Calculated properties

Crystal; Symmetry; Functional; Result
GaIn₆As₇; R3, no. 146; DFT-PBEsol; "VRH shear modulus G 27.78 GPa; Young's modulus E in the Hill approximation 71.72 GPa; c11 99.93 GPa; c12 38.88 GPa; c13 32.73 GPa; c33 106.5 GPa"
AgPt₄Mg; F4̄3m, no. 216; PET-OMat-S (machine-learned potential); "VRH shear modulus G 40.34 GPa; Young's modulus E in the Hill approximation 111.3 GPa; c11 190.2 GPa; c12 136.8 GPa; c44 53.17 GPa; Poisson's ratio (Hill) 0.380"
MgSn₂Pb₂S₅; R3m, no. 160; MACE-MPA-0 (machine-learned potential); "VRH shear modulus G 22.84 GPa; Young's modulus E in the Hill approximation 60.12 GPa; c11 77.21 GPa; c12 37.11 GPa; c13 44.92 GPa; c33 85.13 GPa"
GaMn₄V₃; R3̄m, no. 166; MACE-MPA-0 (machine-learned potential); "VRH shear modulus G 112.6 GPa; Young's modulus E in the Hill approximation 289.1 GPa; c11 368.7 GPa; c12 145.6 GPa; c13 156.2 GPa; c33 350.8 GPa"